When V_Mg^{0} (site 3 of 4) in Ca3Mg7Ag4 (No. 12) (supercell of 42 atoms) is calculated with r2SCAN-L, the DOS within ~0.4 eV of EF is 0.524 states/eV per atom.